* gallium zinc oxide (amorphous, 5 Ga per 1 Zn), Ga atom (neighbours O at 1.82, 1.84 and 1.90 Å; H at 1.80 Å; nearest metal Ga at 2.70 Å; 1.58 Å from the defect) at an O vacancy holding one H (charge 0; as H on metal; the missing O was bonded to 3 Ga and 1 Zn; nearest metals Ga at 1.6 Å, Ga at 1.9 Å, Ga at 2.0 Å, Zn at 2.6 Å and Ga at 3.5 Å): HSE06 on r2SCAN geometries (remark: not checked against measurements; a learned potential made the glass; this method's Ga and In couplings were 30 to 70% too small in two measured radicals; the isotropic part lacks core polarization; this form is never the stable one in HSE06) isotropic ⁶⁹Ga hyperfine coupling 438 MHz, principal ⁶⁹Ga hyperfine value (smallest in size) 402 MHz, principal ⁶⁹Ga hyperfine value (middle in size) 403 MHz, principal ⁶⁹Ga hyperfine value (largest in size) 510 MHz
* α-cristobalite SiO2(101) with 4.9 OCH3 per nm², surface C atom (bonded to 3 H, and to N of the adsorbate; 2.1 Å above the adsorbate-free surface's top heavy atom) beside reacted SiMe3(NMe2) (split into C3H9Si (on O) and C3H9N (with CH3 from the slab, with no bond to the surface)), coverage 0.61 per nm²: r2SCAN on r2SCAN+rVV10 geometries (remark: other products may be lower) Bader charge of C (ground state) 0.53 e, Bader charge of C (with the core hole, counting its charge) -0.75 e